r²SCAN+D3(BJ) predicts that TiPt2SSe5 [P3m1] has a formation energy of -0.73 eV/atom.

GGA-PBEsol predicts that TiCo6Al5 [Cmmm] has a lowest optical phonon at the zone centre (negative if imaginary) of 166.6 cm⁻¹.